With rev-vdW-DF2, we obtain for ZnBr2 (space group P-3m1) a theoretical band gap of 3.0 eV.
With rev-vdW-DF2, we obtain for KHCl$_{2}$ (space group #166) a theoretical band gap of 5.2 eV.
With BEEF-vdW, we obtain for WNb2Pt (space group Amm2) a theoretical band gap of 0.0 eV.
With evGW@r2SCAN, we obtain for C$_{8}$H$_{26}$Al$_{2}$N$_{4}$ (space group #2) a theoretical band gap of 6.9 eV.
Calculations on Nb$_{2}$MoTe$_{6}$ (space group #12) with r2SCAN+D3(BJ) yield a theoretical band gap of 0.0 eV.
Calculations on TiBr2I2 (space group Cmmm) (+5.4% shear strain between [001] and [100]) with CAM-B3LYP yield a theoretical band gap of 4.0 eV.
With optB88-vdW, we obtain for HfRe$_{2}$S$_{3}$Se$_{2}$Te (space group #8) a theoretical band gap of 0.2 eV.
With hybrid DFT (HSE06), we obtain for Y$_{12}$AlSn$_{3}$ (space group #123) a theoretical band gap of 0.0 eV.
Calculations on CdSn$_{2}$S$_{3}$ (space group #65) with TASK yield a theoretical band gap of 0.0 eV.
With hybrid DFT (HSE06), we obtain for InAl$_{2}$Ga$_{2}$P$_{3}$As$_{2}$ (space group #8) a theoretical band gap of 2.2 eV.
Calculations on WCo2Zn (space group P4/mmm) (-1.6% biaxial strain in the (001) plane) with DFT (PBEsol) yield a theoretical band gap of 0.0 eV.
Calculations on Fe$_{5}$Pt$_{4}$Ni (space group #123) with hybrid DFT (HSE06) yield a theoretical band gap of 0.0 eV.
With hybrid DFT (HSE06), we obtain for Ba2SrLu4O9 (space group R32) (at 15 GPa) a theoretical band gap of 4.9 eV.
Calculations on silica (space group #87) with hybrid DFT (HSE06) yield a theoretical band gap of 8.5 eV. In the lab, SiO2 (α-quartz, P3121) shows a band gap of 8.9 eV.
With DFT (LDA), we obtain for C5H13O3P (space group P21/c) a theoretical band gap of 4.8 eV.
Calculations on barium platinate (space group #63) with hybrid DFT (HSE06) yield a theoretical band gap of 2.4 eV.
Calculations on Mg$_{2}$Ti$_{2}$Ir$_{2}$InAl (space group #115) (+1% (001) biaxial strain, out-of-plane dimension fixed) with DFT (PBEsol) yield a theoretical band gap of 0.8 eV.
With DFT (LDA), we obtain for C20H8Cl4N2 (space group P21/c) (at 4 GPa) a theoretical band gap of 0.2 eV.
Calculations on Na4TeO5 (space group I4) with DFT (r2SCAN) yield a theoretical band gap of 2.4 eV.
Calculations on Be2SnPbAs4 (space group I-4) (at 2 GPa) with HSE12s yield a theoretical band gap of 0.5 eV.
With hybrid DFT (HSE06), we obtain for NaAgIn$_{2}$Se$_{4}$ (space group #5) a theoretical band gap of 1.6 eV.
Calculations on RbInBiH (space group #156) with DFT (PBEsol) (remark: doubtful: the gap is so narrow that the bands may be crossed or inverted) yield a theoretical band gap of 0.1 eV.
With WC, we obtain for Sc$_{4}$Ag$_{2}$HgAl (space group #166) (lattice fixed to that of Sc$_{4}$Ag$_{2}$ZnAl) a theoretical band gap of 0.0 eV.
With hybrid DFT (HSE06), we obtain for MgSn$_{2}$O$_{3}$ (space group #156) (lattice fixed to that of MgZn$_{2}$O$_{3}$) (remark: doubtful: a control may not isolate what it is meant to, or may not be quite as described) a theoretical band gap of 0.0 eV.
Calculations on Ru$_{3}$Ni (space group #25) (biaxial ε$_{∥}$ = +0.75%, (001) plane) with LAK yield a theoretical band gap of 0.0 eV.
Calculations on Mo$_{4}$IrRhCu$_{2}$ (space group #123) (biaxial ε$_{∥}$ = -1.5%, (001) plane) with r2SCAN+SOC yield a theoretical band gap of 0.0 eV.
With hybrid DFT (HSE06), we obtain for TaNb$_{6}$ (space group #139) (+2.4% (001) biaxial strain, out-of-plane dimension fixed) a theoretical band gap of 0.0 eV.
Calculations on InGaAl₃Sb₅ (space group #8) with r2SCANh yield a theoretical band gap of 1.5 eV.
With DFT (r2SCAN), we obtain for Ca$_{2}$Cu$_{3}$Zn (space group #166) a theoretical band gap of 0.0 eV.
Calculations on C$_{14}$H$_{14}$Cl$_{2}$N$_{2}$O$_{4}$Pt (space group #15) (at p = 4.5 GPa) with HSE06+D3 yield a theoretical band gap of 3.3 eV.
Calculations on Hf$_{4}$CoSe$_{8}$ (space group #12) with PBEsol+DMFT yield a theoretical band gap of 0.0 eV.
Calculations on zinc tin phosphide (space group #39) with B1WC yield a theoretical band gap of 1.3 eV. In experiments on ZnSnP2 (I-42d), the band gap is 1.66 eV (298 K, direct).